Computed values

r2SCAN+rVV10 gives a surface Al atom (bonded to 6 Ru and 4 Al, and to C of the adsorbate; level with the adsorbate-free surface's top heavy atom) beside reacted Pt(MeCp)Me3 (split into C8H12Pt (on Al and Ru), CH3 (on Al and Ru) and H (on Ru)) on pristine RuAl(110) (coverage 1.00 per nm²) (remark: other products may be lower) a shortest Al–Ru bond of 2.52 Å, a longest Al–Ru bond length of 2.61 Å, a minimum Al–Al bond length of 2.91 Å, a longest Al–Al bond length of 2.95 Å and a r(Al_surf–C_ads) of 2.24 Å.